Simulation summary

formula, space group, system, method, remark, density of electronic states g(E) within roughly 0.2 eV on either side of the Fermi level [states/eV per atom]
ordered ZrS0.5Se0.5Te, #156, uniaxial [11-20] strain of +0.5%, vdW-DF-cx, -, 0.217
Pt2BaAs, #122, uniaxial [110] strain of -1%, LDA, doubtful, 0.275